First-principles data

Calculations on chlorine substituting for oxygen in amorphous InGaZnO4 (fourfold-coordinated O site, originally 1.97 Å from Zn, 2.01 Å from Ga, 2.11 and 2.54 Å from two In) with HISS (remark: a learned potential made the glass; not checked against measurements; one site in one model) yield a V_O filling energy per ½Cl2 (charge 0 vacant, +1 occupied, εF at the CBM, negative if energy is released) of -1.90 eV and a V_O filling energy per ½Cl2 (charge +2 vacant, +1 occupied, εF at the CBM, negative if energy is released) of -2.93 eV.